Computed values

| compound | system | theory | remark | C 1s CLS (reference: C bound to 3 H and 1 N in gas-phase TEMAHf) [eV] |
|---|---|---|---|---|
| α-cristobalite SiO2(101) with 4.9 single silanols per nm² | C atom (in C7H19HfN2O; bonded to 3 H and N; 3.9 Å above the adsorbate-free surface's top heavy atom) of the adsorbed product of the step O-Hf(NEtMe)3* + MeOH → O-Hf(NEtMe)2(OMe)* + HNEtMe (earlier: Hf(NEtMe)4 binds at O-H and loses NEtMe as HNEtMe), coverage 0.61 per nm² | PBEsol ΔSCF on r²SCAN+rVV10 geometries | not checked against measurements; the product may have lower forms | -0.16 |